Simulation summary

formula; symmetry; functional; remark; magnetic moment per atom [μ_B/atom]
Be2Te3Zn; No. 9; r2SCAN+rVV10; -; 0.0
Pd3Be16Zn5; P-43m; DFT-r2SCAN; -; 0.0
Mo3Sn; No. 129; DFT-r2SCAN; -; 0.0
C4Nb3Sc; No. 65; DFT-r2SCAN; -; 0.0
GeHfO4; No. 141; DFT-HSE06; -; 0.0
NiTiW3O12; R-3; DFT-HSE06; the magnetic order is undecided; 0.1
InNa5O4; No. 59; DFT-r2SCAN; -; 0.0
SrFe3(PO4)3; Imma; r2SCAN+U; -; 0.0
InLiMg14S16; No. 139; DFT-HSE06; -; 0.0
BeCO3; R-3; r2SCAN+rVV10; -; 0.0
Ge2Li2O5; No. 37; r2SCAN+rVV10; -; 0.0
Al7Cu24Sb; No. 221; DFT-r2SCAN; -; 0.0
IrTa7Nb7ReO40; P1; r2SCANh; -; 0.0
Ba3H2Si2O6; P3; r2SCAN+rVV10; -; 0.0
LiMgInTe3; Cc; DFT-r2SCAN; -; 0.0
BiN2Y3; No. 71; DFT-r2SCAN; -; 0.0